Computed values

Formula  Space group  System  Functional  Remark  Substitution energy E_sub [eV]
Zr5TaSb2  C2/c  As substituting for Sb, 1 in 8  r2SCAN meta-GGA  -  -0.37
intermetallic Ti2Pd2InGa  P-6m2  Zr-on-Ti substitution, 1/12 substitution  MS1  doubtful: it includes the strain energy of another functional's geometry  -0.25
platinum bismuth telluride (Pt2Bi3Te)  P-3  Br-on-Te substitution, 1/6 substitution  r2SCAN meta-GGA  -  0.62
Al5As3Sb2  Cm  Sn-on-Sb substitution (site 1 of 2), 1/6 substitution  r2SCAN meta-GGA  -  1.44
rubidium europium sulfide (RbEuS2)  R-3m  P-on-S substitution, 1/14 substitution  HSE06 hybrid DFT  doubtful: the run may have ended in a false, metastable or unconverged electronic or spin state  3.56
Mn6B2Si  Immm  Ni substituting for Mn (3-fold site), 1 in 24  r2SCAN meta-GGA  doubtful: it includes the strain energy of another functional's geometry  -3.38
Nb2AlC MAX phase  -  Cd-on-Al substitution, 1/8 substitution  r2SCAN meta-GGA  -  1.12
palladium boride (Pd2B)  Pnnm  Mo-on-Pd substitution, 1/16 substitution  GAM  doubtful: it includes the strain energy of another functional's geometry  1.79